Simulation summary

We ran ωB97X-D3(BJ) on the gas-phase abstraction MoCp2Cl2 + SiCl3 → MoCp2Cl + SiCl4 and found that its reacting Mo-Cl bond length in reactant 1 is 2.44 Å, its Mayer bond index for the Mo-Cl bond that reacts in the first reactant is 0.91 and its Hirshfeld charge of Mo in the first reactant is 0.50 e.
When the transition structure for formation of Mo(CH$_3$)$_4$Cl and Al(CH$_3$)$_2$Cl via gas-phase ligand exchange of Mo(CH$_3$)$_3$Cl$_2$ with Al(CH$_3$)$_3$ (on the S = 1/2 spin surface) is calculated with ωB97X-D3(BJ), the r_Mo–Cl (breaking bond) is 2.40 Å, the Mo–Cl Mayer BO (bond being broken) is 0.79, the r_Al–C (breaking bond) is 1.99 Å, the Al–C Mayer BO (bond being broken) is 0.95, the r(Mo–C) for the bond being formed is 3.16 Å and the Mayer bond order of the developing molybdenum–carbon bond is 0.12.
When the reactant complex of the gas-phase ligand exchange MoCp2Cl2 + Al(CH3)3 → Mo(CH3)Cp2Cl + Al(CH3)2Cl (total electron spin 0) is calculated with ωB97X-D3(BJ) (remark: spin-contaminated), the scissile Mo–Cl bond distance is 2.47 Å, the bond order (Mayer) of the Mo–Cl bond broken on going from reactants to products is 0.73, the scissile Al–C bond distance is 1.99 Å, the bond order (Mayer) of the Al–C bond broken on going from reactants to products is 1.00, the molybdenum–carbon distance for the bond that the reaction forms is 4.22 Å and the Mayer bond order of the new Mo–C bond made by the reaction is 0.00.
We ran ωB97X-D3(BJ) on the complex of MoCl$_3$ with GeH$_3$Cl produced in the gas-phase abstraction reaction between MoCl$_4$ and GeH$_3$ (quartet state) and found that its scissile Mo–Cl bond distance is 2.59 Å, its bond order (Mayer) of the Mo–Cl bond broken on going from reactants to products is 0.41, its germanium–chlorine distance for the bond that the reaction forms is 2.22 Å and its Mayer bond order of the new Ge–Cl bond made by the reaction is 0.78.
We ran ωB97X-D3(BJ) on the transition state of the gas-phase ligand exchange MoH3Cl2 + SiH4 → MoH4Cl + SiH3Cl (doublet path) and found that its r_Mo–Cl (breaking bond) is 2.45 Å, its Mo–Cl Mayer BO (bond being broken) is 0.51, its r_Si–H (breaking bond) is 1.90 Å, its Si–H Mayer BO (bond being broken) is 0.26, its r(Mo–H) for the bond being formed is 1.71 Å and its Mayer bond order of the developing molybdenum–hydrogen bond is 0.65.